Simulation summary

- Ni3Sn-type La3Al (P63/mmc, No. 194), (0001)-oriented surface, 5.4 Å film: DFT (LDA) WF 3.3 eV
- NbO-type MoN, neutral boron interstitial defect, 24-atom cell, Mo-rich: r2SCAN-L (remark: doubtful: it includes the strain energy of another functional's geometry) formation energy E_f 0.1 eV
- SnTe3 (P4/mmm, No. 123): DFT (PBEsol) atomic volume 31 Å^3/atom
- Pt2AgSn4 (R-3m, No. 166), antimony substituting for tin (4-fold site), 1 in 16: DFT (r2SCAN) unit-cell parameter a 4.417 Å, length of lattice vector c 27.68 Å, average bond length at the dopant site (4 nearest neighbors) 2.714 Å, change in average atomic volume 0.121 %
- YRuO4 (P21/c, No. 14), (001)-oriented surface, 7.2 Å film: DFT (r2SCAN) mean NN distance 1.939 Å, slab thickness between the outermost nuclei 6.459 Å, shortest interatomic distance 1.809 Å
- Y5AsSb4 (I4/mmm), (100) surface, 6.4 Å film: DFT (PBEsol) surface energy 1.3 J/m^2
- Rb2NaHgF6 (I4/m, No. 87), (100)-oriented surface, 12.3 Å film: vdW-DF3-opt2 (remark: doubtful: it includes the strain energy of another functional's geometry) surface energy 0.4 J/m^2
- CaPt3P (C2/m, No. 12), neutral missing platinum atom (12-fold site), 30-atom cell: DFT (PBEsol) density of electronic states g(E) within roughly 0.4 eV on either side of the Fermi level 0.365 states/eV per atom